Task: estimate the r²SCAN result for Li4Cu2GaGe (#115).
Answer: ΔH_f -0.3 eV/atom